PBEsol run on Mg3CdZnSeTe4 in Cm finished: average volume per atom = 30.9 Å^3/atom
rev-vdW-DF2 run on trigonal In3TeS2 in P-3m1, trigonal finished: average volume per atom = 25.5 Å^3/atom